Compound & Symmetry & Functional & Average volume per atom [Å3/atom] \\
\hline
LaNiAs & P-6m2, no. 187 & DFT-PBE & 21 \\